Formula & Space group & Functional & Result \\
\hline
Hf4PtAl & I422 & DFT (r2SCAN) & bare intraband plasma frequency ħω_p 2.83 eV; minimum unscreened plasma energy over polarizations 1.94 eV; ħω of the lowest plasmon 7.25 eV; plasmonic figure of merit −ε′/ε″ at 633 nm 0.48; solar absorptance at zero transmittance 37 %; luminous transmittance of a 10 nm thick film 29 % \\
Ba3Ag2 & I4/mmm, no. 139 & r2SCAN+rVV10 & bare intraband plasma frequency ħω_p 3.37 eV; minimum unscreened plasma energy over polarizations 3.23 eV; ħω of the lowest plasmon 6.84 eV; plasmonic figure of merit −ε′/ε″ at 633 nm 0.15; solar absorptance at zero transmittance 48 %; luminous transmittance of a 10 nm thick film 51 % \\
Y3Mg2Pd3 & P63/mcm & DFT (r2SCAN) & bare intraband plasma frequency ħω_p 2.76 eV; ħω of the lowest plasmon 11.54 eV; plasmonic figure of merit −ε′/ε″ at 633 nm 0.50; solar absorptance at zero transmittance 37 %; luminous transmittance of a 10 nm thick film 35 %; width of the hyperbolic frequency range 0.00 eV \\
Y3Bi2Se & Immm, no. 71 & r2SCAN+rVV10 & bare intraband plasma frequency ħω_p 3.69 eV; minimum unscreened plasma energy over polarizations 3.43 eV; ħω of the lowest plasmon 1.10 eV; photon-energy span of the clear window above the plasmon 0.00 eV; solar absorptance at zero transmittance 62 %; luminous transmittance of a 10 nm thick film 38 % \\
ordered In0.3Ga0.7 & C2/m, no. 12 & DFT (r2SCAN) & bare intraband plasma frequency ħω_p 7.44 eV; minimum unscreened plasma energy over polarizations 6.32 eV; ħω of the lowest plasmon 12.63 eV; plasmonic figure of merit −ε′/ε″ at 633 nm 2.2; solar absorptance at zero transmittance 12 %; luminous transmittance of a 10 nm thick film 11 % \\
Mg5CuAu6 & Immm, no. 71 & DFT (r2SCAN) & bare intraband plasma frequency ħω_p 7.74 eV; minimum unscreened plasma energy over polarizations 7.37 eV; plasmonic figure of merit −ε′/ε″ at 633 nm 1.7; solar absorptance at zero transmittance 16 %; luminous transmittance of a 10 nm thick film 25 %; width of the hyperbolic frequency range 0.00 eV \\
Sc5Rh4Sn & P4/mmm, no. 123 & DFT (r2SCAN) & bare intraband plasma frequency ħω_p 3.91 eV; minimum unscreened plasma energy over polarizations 3.57 eV; ħω of the lowest plasmon 11.70 eV; plasmonic figure of merit −ε′/ε″ at 633 nm 0.24; solar absorptance at zero transmittance 42 %; luminous transmittance of a 10 nm thick film 34 % \\
Nb2Ni3Ru3 & Pmmm, no. 47 & DFT (r2SCAN) & bare intraband plasma frequency ħω_p 4.60 eV; minimum unscreened plasma energy over polarizations 3.61 eV; ħω of the lowest plasmon 9.66 eV; solar absorptance at zero transmittance 34 %; luminous transmittance of a 10 nm thick film 9 %; width of the hyperbolic frequency range 0.00 eV \\